DFT results

At the transition-state theory on rev-vdW-DF2//r2SCAN+rVV10 level, the reaction O-[C3H9Si]* + Cu(dmap)2 → O-Cu(dmap)* + [C3H9Si]dmap (Cu(dmap)2 = bis(1-dimethylamino-2-propoxo)copper) at a full inhibitor layer of (dimethylamino)trimethylsilane (bound by SiMe3(NMe2) + H* → SiC3H9* + C2H7N; 0.7 per nm²) on amorphous SiO2 with a methylated surface, used as a model of SiOCH, having 2.8 Si-CH3 and 1.4 OH per square nanometer (1.45 nm² supercell, gas pressure 10 Pa) (remark: not checked against measurements; one patch of a glass that a learned potential made; the slab may have a lower form; with estimated vibrations) shows a log10 of the site-normalized net reaction rate in s⁻¹ at 150 °C, with competing channels neglected of -12.3, a log10 of the site-normalized net reaction rate in s⁻¹ at 250 °C, with competing channels neglected of -10.4 and a log10 of the site-normalized net reaction rate in s⁻¹ at 350 °C, with competing channels neglected of -9.2.

According to transition-state theory on rev-vdW-DF2//r2SCAN+rVV10, the reaction [C5H7O2]* + Mo(C6H6)2 → [C5H7O2]Mo(C6H6)* + C6H6 at a full inhibitor layer of acetylacetone (enol) (bound by Hacac → C5H7O2* + ½ H2; 2.7 per nm²) on bare tungsten(110) (1.48 nm² supercell, gas pressure 10 Pa) (remark: not checked against measurements; a spectator ligand has slipped on or left its metal; a structure isn't fully relaxed; from a constrained structure, not a true saddle; with estimated vibrations) has a log10 of the site-normalized net reaction rate in s⁻¹ at 150 °C, with competing channels neglected of -18.2, a log10 of the site-normalized net reaction rate in s⁻¹ at 250 °C, with competing channels neglected of -14.9 and a log10 of the site-normalized net reaction rate in s⁻¹ at 350 °C, with competing channels neglected of -12.5.

According to transition-state theory on optB88-vdW//r2SCAN+rVV10, the reaction [C6H6N]* + Hf(MeCp)2Me2 → Me* + [C6H6N]Hf(MeCp)2Me (Hf(MeCp)2Me2 = dimethylbis(methylcyclopentadienyl)hafnium) at a full inhibitor layer of aniline (bound by aniline → C6H6N* + ½ H2; 5.4 per nm²), less one molecule per cell, on bare copper(111) (1.48 nm² supercell, gas pressure 10 Pa) (remark: not checked against measurements; a higher saddle may lie on the way; a lower path may exist; a surface atom is drawn up, over an unknown barrier; an inhibitor lifts off the surface, over an unknown barrier; an unconfirmed saddle; with estimated vibrations) has a log10 of the site-normalized net reaction rate in s⁻¹ at 150 °C, with competing channels neglected of -18.6, a log10 of the site-normalized net reaction rate in s⁻¹ at 250 °C, with competing channels neglected of -14.7 and a log10 of the site-normalized net reaction rate in s⁻¹ at 350 °C, with competing channels neglected of -12.6.

According to transition-state theory on optB88-vdW//r2SCAN+rVV10, the reaction Hf(MeCp)2Me(OMe) → C14H19HfO* + H* (by C-H scission; Hf(MeCp)2Me(OMe) = methoxo(methyl)bis(methylcyclopentadienyl)hafnium) on bare NiAl(110) (0.92 nm² cell, gas at 10 Pa) (remark: r2SCAN+rVV10 missed its lab check on sticking probabilities; assumes that the H is carried off) has a log10 of the site-normalized net reaction rate in s⁻¹ at 150 °C, with competing channels neglected of -1.2, a log10 of the site-normalized net reaction rate in s⁻¹ at 250 °C, with competing channels neglected of -1.6, a log10 of the site-normalized net reaction rate in s⁻¹ at 350 °C, with competing channels neglected of -1.9 and a log10 of the site-normalized net reaction rate in s⁻¹ at 450 °C, with competing channels neglected of -2.0.

According to transition-state theory on optB88-vdW//r2SCAN+rVV10, the reaction Si(nPr)(OMe)3 → Si(nPr)(OMe)2* + OMe* (Si(nPr)(OMe)3 = trimethoxy(propyl)silane) on bare Co(0001) (1.47 nm² cell, gas at 10 Pa) (remark: r2SCAN+rVV10 missed its lab check on sticking probabilities; a higher saddle may lie on the way; a lower path may exist; the product can fall back, so it assumes a further step that takes 1 s) has a log10 of the site-normalized net reaction rate in s⁻¹ at 150 °C, with competing channels neglected of -1.3, a log10 of the site-normalized net reaction rate in s⁻¹ at 250 °C, with competing channels neglected of -4.1, a log10 of the site-normalized net reaction rate in s⁻¹ at 350 °C, with competing channels neglected of -6.0 and a log10 of the site-normalized net reaction rate in s⁻¹ at 450 °C, with competing channels neglected of -7.3.

According to transition-state theory on r2SCAN+rVV10, the reaction O-[C3H9Si]* + ZnEt2 → O-ZnEt* + [C3H9Si]Et (ZnEt2 = diethylzinc) at a full inhibitor layer of (dimethylamino)trimethylsilane (bound by SiMe3(NMe2) + H* → SiC3H9* + C2H7N; 2.5 per nm²) on amorphous HfO2 with 6.7 OH per nm² (1.19 nm² cell, gas at 10 Pa) (remark: not checked against measurements; one patch of a glass that a learned potential made; with estimated vibrations) has a log10 of the site-normalized net reaction rate in s⁻¹ at 150 °C, with competing channels neglected of -20.4, a log10 of the site-normalized net reaction rate in s⁻¹ at 250 °C, with competing channels neglected of -16.8 and a log10 of the site-normalized net reaction rate in s⁻¹ at 350 °C, with competing channels neglected of -14.4.

According to transition-state theory on optB88-vdW//r2SCAN+rVV10, the reaction Al(iBu)3 → Al(iBu)2* + iBu* (Al(iBu)3 = triisobutylaluminium) at a full inhibitor layer of aniline (bound by aniline → C6H6N* + ½ H2; 1.9 per nm²), less one molecule per cell, on bare ruthenium(0001) (1.57 nm² supercell, gas pressure 10 Pa) (remark: not checked against measurements; from a constrained structure, not a true saddle; the product can fall back, so it assumes a further step that takes 1 s; with estimated vibrations) has a log10 of the site-normalized net reaction rate in s⁻¹ at 150 °C, with competing channels neglected of 4.2, a log10 of the site-normalized net reaction rate in s⁻¹ at 250 °C, with competing channels neglected of 4.1 and a log10 of the site-normalized net reaction rate in s⁻¹ at 350 °C, with competing channels neglected of 3.7.

According to transition-state theory on rev-vdW-DF2//r2SCAN+rVV10, the reaction C6H15O3Si* + H2 → Si(nPr)(OMe)3 + H* at a full inhibitor layer of trimethoxy(propyl)silane (bound by Si(nPr)(OMe)3 → SiC6H15O3* + ½ H2; 1.8 per nm²) on bare platinum(111) (1.67 nm² supercell, gas pressure 10 Pa) (remark: r2SCAN+rVV10 missed its lab check on layers' densities and losses; the loss may only thin the layer; the saddle may be that of another motion) has a log10 of the site-normalized net reaction rate in s⁻¹ at 150 °C, with competing channels neglected of 0.3, a log10 of the site-normalized net reaction rate in s⁻¹ at 250 °C, with competing channels neglected of 0.9, a log10 of the site-normalized net reaction rate in s⁻¹ at 350 °C, with competing channels neglected of 1.3 and a log10 of the site-normalized net reaction rate in s⁻¹ at 450 °C, with competing channels neglected of 1.6.